DFT results

formula  space group  functional  remark  E_mix (ref. Ni3Sn2S2 and Co3Sn2S2, both R-3m) [meV per atom]
CoNi2Sn2S2  C2/m  r2SCAN meta-GGA  doubtful: it includes the strain energy of another functional's geometry  3.831